{"formula": "TiNb2Mo3", "sg": "P4/mmm", "xc": "HSE06", "DOS near E_F (about ±0.4 eV) [states/eV per atom]": 0.915}